crystal  case  theory  remark  result
Se vacancy with added O near the interface of amorphous HfO2 on monolayer WSe2  1.6 Å inside the WSe$_{2}$ monolayer, measured from interface 1  HSE06+D3(BJ)  one site in one model; not checked against measurements  passivation reaction energy (negative if exothermic) exchanging atoms with O2 molecules (Fermi level at mid-gap of monolayer WSe2) -4.50 eV; passivation reaction energy (negative if exothermic) from H2O, releasing H2 (Fermi level at mid-gap of monolayer WSe2) -1.88 eV
a regular C-C bond with added O near the interface of SiO2 on the polar faces of 4H-SiC (model 4)  1.1 Å into the 4H-SiC from interface 1, the Si face, (0001), of 4H-SiC against SiO2  HSE06  one site in one model; the defect moves or rebonds away from this site; not checked against measurements  defect passivation energy (products minus reactants) for a molecular O$_{2}$ reservoir, with E$_{F}$ midway between the VBM and CBM of 4H-SiC -1.48 eV; passivation reaction energy (negative if exothermic) from H2O, releasing H2 (Fermi level at mid-gap of 4H-SiC) 1.14 eV
regular Si-Si bond with added O near the interface of Si4O5N2 on Si(001)  in the silicon, 1.0 Å away from interface 1  HISS  one site in one model; not checked against measurements  energy change on passivation, with atoms exchanged with O$_{2}$ molecules and the Fermi level at the centre of the silicon band gap (negative if energy is released) -4.93 eV; passivation reaction energy (negative if exothermic) from H2O, releasing H2 (Fermi level at mid-gap of Si) -2.17 eV
an N vacancy with added O near the interface of Al2O3 on GaN(0001)  1.5 Å into the GaN from interface 1, the Ga face, (0001), of GaN against Al2O3  HSE06  one site in one model; the defect moves or rebonds away from this site; includes a wider rearrangement of the stack; not checked against measurements  final-minus-initial energy of the passivation reaction, exchanging atoms with molecular O$_{2}$, at E$_{F}$ = E$_{v}$ + E$_{g}$/2 of GaN -4.01 eV; passivation reaction energy (negative if exothermic) from H2O, releasing H2 (Fermi level at mid-gap of GaN) -1.39 eV